First-principles data

β-tin tetraborate, Zn dopant on a B site (site 1 of 2), 1 out of 16
functional: r2SCAN
lattice constant a: 11.00 Å
lattice constant b: 4.538 Å
lattice constant c: 4.255 Å
mean distance from the doped site to its 4 nearest neighbours: 1.875 Å
change in volume per atom: 3.282 %